{"formula": "reaction H2O2 + GeHF(SiH3)2 → H2O + GeF(OH)(SiH3)2 in aqueous solution", "case": "solutes in molecular (undissociated) form, 1 M in pure water, implicit solvation only", "xc": "r²SCAN-D4/SMD//B3LYP-D4", "remark": "checked against only a few measurements", "Gibbs free energy change for the reaction at 25 °C [kJ/mol]": -370.1}
{"formula": "a single Mo adatom on one layer of pseudomorphic Ag on Mo(110)", "xc": "transition-state theory on r²SCAN+rVV10", "remark": "not checked against measurements; the clean slab's structure differs between functionals; the added element's arrangement is assumed", "adatom hop rate per path along the easy diffusion direction at 25 °C [s⁻¹]": 1.1e+09, "adatom hop rate per path along the easy diffusion direction at 100 °C [s⁻¹]": 4.7e+09, "adatom hop rate per path along the easy diffusion direction at 250 °C [s⁻¹]": 2.5e+10, "adatom hop rate per path along the easy diffusion direction at 400 °C [s⁻¹]": 6.5e+10}
{"formula": "hexagonal VSi2", "sg": "P6222, no. 180", "case": "P_Si center", "xc": "PBEsol + defect scattering theory", "remark": "not checked against measurements; only the initial slope, as a whole at.% may add far less", "direction-averaged residual resistivity per atomic percent in the dilute limit [μΩ cm per at.%]": 6.10}
{"formula": "amorphous phase of In-Ga-Zn-O with 1:1:4 cation stoichiometry", "case": "O atom (bonded to 1 In and 2 Ga; 2.24 Å from the defect) at interstitial H (charge -1; as a hydroxyl; nearest metals Ga at 2.5 Å, Zn at 2.7 Å, In at 2.8 Å, Ga at 3.4 Å and Zn at 3.6 Å)", "xc": "r2SCAN", "remark": "not checked against measurements; a learned potential made the glass; metals trap two of the electrons, and in HSE06 such forms are almost never as stable as charge +1; includes a lasting rearrangement of the glass; without the cell's charged background, about 0.2 eV higher per unit of positive charge; with the core hole its sign may differ", "initial-state chemical shift of the O 1s binding energy from its mean in the defect-free film [eV]": 0.28, "O 1s BE shift (initial state only, same atom, defective minus pristine) [eV]": 0.39}
{"formula": "amorphous In2O3 (a-In2O3)", "case": "In atom (bonded to 6 O; 2.53 Å from the defect) at an O vacancy holding two H (charge +2; as one H on metal and a hydroxyl; the missing O was bonded to 4 In; nearest metals In at 2.0 Å, In at 2.1 Å, In at 2.7 Å, In at 2.8 Å and In at 3.8 Å)", "xc": "r2SCAN", "remark": "not checked against measurements; a learned potential made the glass; without the cell's charged background, about 0.2 eV higher per unit of positive charge; with the core hole its sign may differ", "initial-state chemical shift of the In 1s binding energy from its mean in the defect-free film [eV]": 0.44, "In 1s BE shift (initial state only, same atom, defective minus pristine) [eV]": 0.43}
{"formula": "H-terminated Si(001)-(2×1) under −1.5% biaxial strain", "case": "reaction Ge (second layer) + Si (top layer) → Ge (top layer) + Si (second layer) (direct exchange between the top two layers; the two bonded atoms swap places directly, with no adatom or vacancy to help), cell cross-section 2.29 nm² parallel to the surface", "xc": "r²SCAN+rVV10", "remark": "not checked against measurements", "energy of reaction [eV]": 0.10}
{"formula": "cubic GaSb", "sg": "F-43m, no. 216", "case": "perfect 60° dislocation, Burgers vector 1/2⟨110⟩, line along ⟨110⟩, glide plane (111), core structure: glide set, with a 5/7 ring and a single period, dipole array with cores 21 Å apart", "xc": "HSE06 on r²SCAN geometries", "remark": "not checked against measurements", "E/L (core + elastic), Ga/Sb core average [eV/Å]": 0.775}
{"formula": "rutile SnO2", "sg": "P42/mnm", "case": "interstitial Ni", "xc": "DD-RSH-CAM", "remark": "this charge state isn't settled", "nearest-neighbor Ni-O distance (charge state +3) [Å]": 1.77, "nearest-neighbor Ni-O distance (charge state +2) [Å]": 1.90}
{"formula": "aqueous half-reaction [CrO2F3]⁻ + H2O + 3 H⁺ + 3 e⁻ ⇌ [CrF3(OH)(H2O)2]⁻", "xc": "LC-ωPBE-D3(BJ)/SMD//B3LYP-D4 with no outer waters", "remark": "the same calculation in ωB97M-V/SMD missed its lab check; the method's mean absolute error on like measurements is 0.44 V", "E° vs SHE [V]": 1.58}
{"formula": "bare Ru(0001)", "case": "MoO2Cl2 adsorbed on a full inhibitor layer of (dimethylamino)trimethylsilane (bound by SiMe3(NMe2) → SiC5H14N* + ½ H2; 1.9 per nm²), less one molecule per cell,, 1.57 nm² cell", "xc": "transition-state theory on rev-vdW-DF2//r²SCAN+rVV10", "remark": "not checked against measurements; with estimated vibrations", "activation energy of non-dissociative desorption at 400 °C (Arrhenius) [eV]": 2.96, "log10 of the molecular desorption rate constant in s⁻¹ at 250 °C": -11.1, "log10 of the molecular desorption rate constant in s⁻¹ at 400 °C": -4.7, "log10 of the molecular desorption rate constant in s⁻¹ at 550 °C": -0.7}
{"formula": "w-AlN", "case": "H_i center, q = -1, defect density 1×10²⁰ cm⁻³, RTA at 300 K, without phonon-carrier scattering", "xc": "r²SCAN + T-matrix and Boltzmann transport", "remark": "this method missed its lab check on dopants that give free carriers; the defect's scattering is probably a little low", "frequency below which phonons carry 50% of the heat [THz]": 4.5, "phonon mean free path (MFP) at which cumulative κ reaches 50% of the total [nm]": 370}
{"formula": "the second intermediate in the aqueous cleavage of the In-N bond of [In(OH)3-NH2]⁻ (a cluster model of InN in an alkali) by HF2⁻", "case": "3 further explicit waters, etchant at 1 mol/L, a path on which the metal first binds the new group; at this point: with the bond whole and a new group other than water on the metal", "xc": "ωB97M-V/SMD//B3LYP-D4", "remark": "continuum solvation is poor at so high a charge", "Wiberg bond index of the In–N bond to the leaving group": 0.31, "intrinsic atomic orbital partial charge on the central indium atom [e]": 1.53, "leaving N atom charge (IAO) [e]": -0.81}
{"formula": "gaseous SiFBrI2⁻", "case": "doublet, anion of: bromofluorodiiodosilane", "xc": "ωB97X-D3(BJ)", "Hirshfeld spin population on the Br atom": 0.07, "spin population (Hirshfeld) of each iodine atom": 0.27}
{"formula": "amorphous In-Ga-Zn oxide (In:Ga:Zn = 1:3:2)", "case": "In atom (neighbours O at 2.07, 2.07, 2.12, 2.18 and 2.21 Å; nearest metal Zn at 3.03 Å; 4.06 Å from the defect) at an O vacancy (charge +1; the missing O was bonded to 2 In, 1 Ga and 1 Zn; nearest metals In at 1.7 Å, Ga at 1.8 Å, Zn at 2.6 Å, In at 2.6 Å and Ga at 3.7 Å)", "xc": "r2SCAN", "remark": "not checked against measurements; a learned potential made the glass; this method's Ga and In couplings were 30 to 70% too small in two measured radicals; the isotropic part lacks core polarization; this form is never the stable one in HSE06", "isotropic hyperfine interaction with the indium-115 nucleus [MHz]": -24.3, "¹¹⁵In hyperfine coupling tensor principal component (smallest in magnitude) [MHz]": -23.8, "¹¹⁵In hyperfine interaction along the principal axis of second-strongest coupling [MHz]": -24.5, "¹¹⁵In A-tensor principal value (largest by absolute value) [MHz]": -24.7}
{"formula": "Co(CH3N(CH2)CH2CH2N(CH3)CH3)Cl2 adsorbed on CoSi2(111) terminated by a layer of Si atoms", "xc": "rev-vdW-DF2", "remark": "this method missed its lab check", "E_f [Co(s)/CH4(g)/NH3(g)/HCl(g)/H2(g) references] [eV]": 3.15}
{"formula": "amorphous phase of In-Ga-Zn-O with 1:2:1 cation stoichiometry", "case": "O atom (neighbours Ga at 1.86 Å (which has 4 O), Zn at 1.99 Å (4 O), In at 2.24 Å (5 O)), defect-free quenched configuration #3", "xc": "HSE06 ΔSCF on r²SCAN geometries", "remark": "not checked against measurements; a learned potential made the glass", "O 1s binding energy relative to the average for oxygen in the defect-free film [eV]": 0.07}